Calculated properties

formula; case; theory; remark; net Bader charge of the carbon atom in the ground state [e]; Bader charge on C in the core-hole state, including the charge of the hole [e]; gain in QTAIM electron population of the adsorbate due to the core hole (exaggerates the charge transfer); peak-to-peak variation of the initial-state carbon 1s shift among like atoms [eV]
NH₂- and NH-covered beta-phase Si₃N₄(0001) (6.0 and 6.0 per nm², respectively); "C atom (in C8H21N3Ta; bonded to 3 H and C; one of 5 alike) of the adsorbed product of the step N-Ta(NtBu)(NEt2)2* + NH3 → N-Ta(NtBu)(NH2)(NEt2)* + HNEt2 (earlier: Ta(NtBu)(NEt2)3 binds at N-H and loses NEt2 as HNEt2), areal coverage of 0.67 per square nanometer"; r2SCAN on r2SCAN+rVV10 geometries; the product may have lower forms; -0.01; -1.06; 0.10; 0.37